DFT results

| compound | space group | case | method | result | observed |
|---|---|---|---|---|---|
| Hf3N2 | R3m | -0.75% biaxial strain in the (0001) plane | PBE | lattice parameter a 3.165 angstrom; lattice parameter c 23.94 angstrom; volumetric mass density 13.52 g/cm3; average nearest-neighbor distance ⟨dNN⟩ 2.251 angstrom; shortest Hf–neighbor distance in the first coordination shell 2.235 angstrom; longest Hf bond length in the first coordination shell 2.305 angstrom | - |
| hexagonal LaBr3 | - | -1.2% biaxial strain in the (0001) plane | PBEsol | lattice parameter a 7.826 angstrom; lattice parameter c 4.503 angstrom; volumetric mass density 5.265 g/cm3; average nearest-neighbor distance ⟨dNN⟩ 3.072 angstrom; shortest Br–neighbor distance in the first coordination shell 3.072 angstrom; longest Br bond length in the first coordination shell 3.098 angstrom | unstrained LaBr3 (P63/m): a = 7.971, c = 4.522 Å, density 5.057 g/cm³ (298 K) |